[r2SCAN+rVV10//rev-vdW-DF2] adsorbed Ru(c-CCHCHCHCH)(C2H5)(CO)2 on Ru(10-11) (remark: the same calculation in rev-vdW-DF2 missed its lab check; a ligand is bound by another atom than usual; a pose with a barely broken bond is lower; some starts fell apart, so it may be short-lived): formation energy referenced to solid Ru and gas-phase CH4, H2O and H2 = 7.82 eV
[RPBE on r2SCAN geometries] single Ta vacancy in amorphous TaC, mean across local environments, one per site (remark: not checked against measurements; a learned potential made the glass; sites were chosen for an easy hop of the host's atom): energy to form the vacancy, with the removed Ta atom placed in bulk Ta = 2.95 eV
[r2SCAN+rVV10//rev-vdW-DF2] incoming H atom adsorbed on Mo(110) with 5.3 C per nm² already on the surface, A = 1.12 nm² (remark: the same calculation in rev-vdW-DF2 missed its lab check on clean surfaces; the surface itself rearranges; the layer rearranges into a lower form than its reference): ΔEf (vs. H2(g)) = -0.96 eV, change in adsorption energy relative to the clean surface (positive = weaker binding) = -0.15 eV
[rev-vdW-DF2] CCHCHO on Ir(111) (remark: this method missed its lab check): formation energy (gas-phase references: CH4, H2O, H2) = 3.08 eV
[DD-PBE0] O interstitial in amorphous In-Ga-Zn-O (In:Ga:Zn = 4:1:1), peroxide dumbbell when relaxed at charge 0, O–Zn 2.01 Å and O–In 2.21/2.65 Å at one end, O–In 2.20/2.26 Å at the other, εF at CBM, vs. ½O2 (remark: a learned potential made the glass; not checked against measurements, and a related check on crystals missed; one site in one model; includes a lasting rearrangement of the glass): formation energy at charge 0 = 0.20 eV
[rev-vdW-DF2] SiH2F on Rh(111) (remark: this method missed its lab check; some starts fell apart, so it may be short-lived): formation energy (gas-phase references: HF, SiH4, H2) = -2.17 eV
[HISS] molecular O2 trapped interstitially in an amorphous In/Ga/Zn oxide, In:Ga:Zn = 3:2:1, relative to O2 in the gas phase, Fermi level at the CBM, averaged over positions next to voids (remark: a learned potential made the glass; not checked against measurements, and a related check on crystals missed; without dispersion): formation energy at charge 0 = 1.12 eV, formation energy at charge -1 = 0.05 eV, formation energy at charge -2 = -0.72 eV
[HSE06 (relaxed in HSE06)] interstitial O in amorphous InGaZnO4 of low density (5.24 g/cm³), at a site where it rests at charge 0 as a peroxide ion, with O bonded to In at 2.15 Å, In at 2.43 Å, and O bonded to In at 2.15 Å, In at 2.23 Å, Fermi level at the conduction band minimum, against ½O2 (remark: a learned potential made the glass; not checked against measurements, and a related check on crystals missed; one site in one model): formation energy at charge 0 = 0.85 eV
[optB88-vdW//rev-vdW-DF2] Al(CH3)2 adsorbed on Al-terminated Al3Ta(110) (remark: the same calculation in rev-vdW-DF2 missed its lab check): formation energy, ΔE_form, using solid Al, CH4 gas and H2 gas as references = 0.55 eV
[r2SCAN] O vacancy near the interface of the (001) face of monoclinic ZrO2 on amorphous SiO2, 1.5 Å into the monoclinic ZrO2 from interface 1, at a site bonded to 3 Zr, Fermi level at the VBM of monoclinic ZrO2, against O2 molecules (remark: one site in one model; not checked against measurements): formation energy of the defect with charge q = +1 = 3.51 eV, formation energy of the defect with charge q = 0 = 6.81 eV, formation energy of the defect with charge q = -1 = 10.98 eV, formation energy of the defect with charge q = -2 = 15.66 eV
[r2SCAN] O vacancy near an interface of the HfO2/SiO2/Si(001) stack, 0.5 Å into the amorphous SiO2 from interface 2, the first interface of SiO2 with HfO2, at a site bonded to 2 Hf + 1 Si, Fermi level at the VBM of Si, against O2 molecules (remark: one site in one model; the defect moves or rebonds away from this site; not checked against measurements): formation energy of the defect with charge q = +2 = 4.45 eV
[r2SCAN] interstitial H near the interface of SiO2 on Si0.5Ge0.5(001) strained to Si, 2.1 Å into the Si0.5Ge0.5 from interface 1, bonded to 2 Si at charge +1, bonded to 1 Si at charge -1, Fermi level at the VBM of Si0.5Ge0.5, against H2 molecules (remark: one site in one model; its depth differs with its charge; not checked against measurements): formation energy of the defect with charge q = -1 = 1.30 eV